{"formula": "VSe", "sg": "P63/mmc", "case": "-2% uniaxial strain along [0001]", "xc": "PBEsol", "remark": "not the ground state", "lowest optical phonon frequency at Γ (imaginary shown as negative) [1/cm]": 146.6}
{"formula": "tetragonal AgAl2Cu", "sg": "I-4m2, #119", "xc": "r2SCAN", "lowest optical phonon frequency at Γ (imaginary shown as negative) [1/cm]": 117.6, "e-ph resistivity at 300 K (I ∥ ab) [μΩ·cm]": 8.248, "300 K lattice-scattering resistivity along c [μΩ·cm]": 10.23, "electron-phonon coupling strength λ": 0.442, "mean free path of electrons at 300 K [nm]": 10.39}
{"formula": "orthorhombic Cs3S2Se2Ta", "sg": "Fmm2, #42", "case": "+2% biaxial strain in the (001) plane", "xc": "PBEsol", "lowest optical phonon frequency at Γ (imaginary shown as negative) [1/cm]": 32.26}
{"formula": "rhombohedral Be2Cd2HgS5", "sg": "R3m, #160", "xc": "MACE-MPA-0 (machine-learned potential)", "lowest optical phonon frequency at Γ (imaginary shown as negative) [1/cm]": 23.51}
{"formula": "orthorhombic In4IrPtSr2", "sg": "Amm2, #38", "xc": "r2SCAN", "lowest optical phonon frequency at Γ (imaginary shown as negative) [1/cm]": 69.18}
{"formula": "monoclinic GeO8SnSr4", "sg": "C2/m, #12", "xc": "r2SCAN", "lowest optical phonon frequency at Γ (imaginary shown as negative) [1/cm]": 70.44, "direction-averaged optical dielectric constant": 3.694, "n∞ (orientational average)": 1.922}
{"formula": "cubic Ga2Mg6N", "sg": "Fm-3m, #225", "xc": "PBEsol", "lowest optical phonon frequency at Γ (imaginary shown as negative) [1/cm]": 79.39, "electron-phonon coupling strength λ": 0.438, "mean free path of electrons at 300 K [nm]": 8.320}
{"formula": "tetragonal MgS3Te2Zn4", "sg": "I-4m2, #119", "xc": "PBEsol", "lowest optical phonon frequency at Γ (imaginary shown as negative) [1/cm]": 33.50}
{"formula": "HfRh2Pd", "sg": "P4/mmm", "xc": "HSE06", "lowest optical phonon frequency at Γ (imaginary shown as negative) [1/cm]": 126.9}
{"formula": "A15 SnV3", "case": "-0.5% biaxial strain in the (001) plane", "xc": "PBEsol", "lowest optical phonon frequency at Γ (imaginary shown as negative) [1/cm]": 90.70}
{"formula": "orthorhombic AgB2Ti2", "sg": "Cmmm, #65", "xc": "PBEsol", "lowest optical phonon frequency at Γ (imaginary shown as negative) [1/cm]": 153.6}
{"formula": "D022 Ni3Ta", "case": "-3.6% biaxial strain in the (001) plane", "xc": "PET-OMat-S (machine-learned potential)", "lowest optical phonon frequency at Γ (imaginary shown as negative) [1/cm]": 143.5}
{"formula": "orthorhombic B2CoIr2Sc", "sg": "Cccm, #66", "case": "-2% biaxial strain in the (010) plane", "xc": "PBEsol", "lowest optical phonon frequency at Γ (imaginary shown as negative) [1/cm]": -79.29}
{"formula": "hexagonal BiFTe", "sg": "P63mc, #186", "case": "-1% biaxial strain in the (0001) plane", "xc": "r2SCAN", "lowest optical phonon frequency at Γ (imaginary shown as negative) [1/cm]": 10.45, "direction-averaged optical dielectric constant": 8.031, "n∞ (orientational average)": 2.834}
{"formula": "hexagonal GeTi", "sg": "P-6m2, #187", "case": "on the lattice of SnGe", "xc": "r2SCAN", "lowest optical phonon frequency at Γ (imaginary shown as negative) [1/cm]": -224.4}
{"formula": "hexagonal BaGaZn", "sg": "P63/mmc, #194", "xc": "r2SCAN", "lowest optical phonon frequency at Γ (imaginary shown as negative) [1/cm]": 54.12}